Computed values

At the r²SCAN+rVV10 level, Ti₄AlGe₇ in No. 119 shows an elongation of the Wulff shape of 1, a flatness of the minimum-surface-energy crystal shape of 1.09, a proportion of the equilibrium particle surface occupied by the dominant facet type of 32.6 %, a mean surface energy of the equilibrium morphology of 1.57 J/m², an energy of formation for a particle 5 nanometres in size of -0.286 eV/atom and a sphericity of the Wulff shape of 0.95.
According to r²SCAN+rVV10, Sb₁₆Te₃ in No. 166 has an elastic shear modulus of 25 GPa and a modulus of elasticity in tension of 63 GPa.
At the r²SCAN+rVV10 level, Ga5P3Te3 in Pc shows an incompressibility of 59 GPa.
According to r²SCAN+rVV10, BaCu₂Ga in No. 166 has a ΔEf of -0.24 eV/atom.
According to r²SCAN, calibrated, Zn₂SnSiP₄ in No. 82 (element: Sn) has an isomer shift δ(¹¹⁹Sn) of 1.63 mm/s.
At the r²SCAN+rVV10 level, K₃NaSn₃Se₈ in No. 125 shows a net magnetic moment μ of 0.00 μ_B/atom.
At the r2SCAN level, Hf₃Tc₂Pd in No. 123 shows a surface energy for the energetically favored orientation and termination of 1.74 J/m² and a work function Φ for the most stable facet and termination of 3.27 eV.
At the RPBE level, the (301) face of Pd₄Pt₄Bi in No. 139 shows an Ead of H using RPBE of -0.55 eV, a *CO adsorption energy ΔE from RPBE of -1.679 eV and an E_ads(H) − E_ads(CO) (RPBE) of 1.13 eV.
At the r2SCAN level, the (311) surface of ScNiIn in Pmma (slab: large) shows an adsorption energy E_ads of H at the r2SCAN level of -0.986 eV.
At the r2SCAN level, SnO in No. 225 (no spin) shows a ΔEf of -0.74 eV/atom. In the lab, SnO (tetragonal, P4/nmm) shows a formation enthalpy of -286 kJ/mol.
At the HSE06 level, K₃SnO₃(NH₂) in No. 2 shows a calculated Eg^dir of 4.22 eV.
According to r2SCAN, Ir₈As₂₃S in No. 6 has a ρ_calc of 8.87 g/cm³, an energy above the convex hull of competing phases of 29 meV/atom and a cohesion energy of 4.41 eV/atom.
At the r2SCAN level, a neutral C vacancy in UHfNb2C4 in R3m (C-rich) shows an E_form of 0.11 eV.
At the PBEsol level, Ta₃In in No. 223 shows an atomic volume of 18.2 Å³/atom.
According to r²SCAN0, rock-salt YbO (no spin) has a ΔEf of -3.11 eV/atom.
At the r2SCAN level, Zr₂SbAs in No. 160 shows an elastic shear modulus of 63 GPa and a modulus of elasticity in tension of 159 GPa.